{"compound": "a shorted capacitor of wurtzite Al0.67Sc0.33N (0001) between Pt(111) electrodes", "system": "8 cation planes thick, ordered alloy with zigzag chains of the rarer cation, fcc Pt strained to fit the film, abrupt single-domain model, with 1 N removed and 1 O added for each outermost cation at its top interface, at the top electrode", "method": "r2SCAN+rVV10", "remark": "this method missed its lab check; a band edge is near the Fermi level in r2SCAN+rVV10, so carriers may spill into the film; includes any change in the interface's bonding", "n-type SBH difference between polarization states (away from minus toward the electrode) [eV]": 1.92, "λ_eff of the electrode/film interface [angstrom]": 0.085}
{"compound": "wurtzite AlN", "space_group": "P63mc, No. 186", "system": "C_{N}–O_{N}, charge +1, spin 1/2, about C1 symmetry, nucleus: Al with 3 N at 1.86 to 1.89 Å and 1 C at 2.04 Å, 2.04 Å from the atom with the most spin", "method": "DD-PBE0 on HSE06 geometries", "remark": "the isotropic part lacks core polarization", "²⁷Al Fermi contact coupling A_iso [MHz]": 50.0, "²⁷Al dipolar hyperfine coupling b (A∥ = a_iso + 2b) [MHz]": 18.6}